{"compound": "Al2Co3RhNi2", "space_group": "Fmmm", "method": "PET-OMat-S (machine-learned potential)", "remark": "doubtful: the cell and its end members may not have kept one structure", "mixing energy relative to AlCo2Ni and AlRh2Ni in the P4/mmm structure [meV per atom]": 32.46}